- bare Si(100) p(2×2) surface with tilted dimers, surface Si atom (bonded to 3 Si, and to F of the adsorbate; 0.3 Å below the adsorbate-free surface's top heavy atom) beside reacted HF (split into F (on Si) and H (on Si)), coverage 0.85 per nm²: r2SCAN+rVV10 (remark: other products may be lower) shortest Si-Si bond distance 2.36 Å, longest Si–Si bond length 2.40 Å, surface–adsorbate Si–F bond length 1.61 Å